First-principles data

- Sc4IrAl [F-43m, cubic]: r2SCAN magnetic moment 0.06 μ_B/atom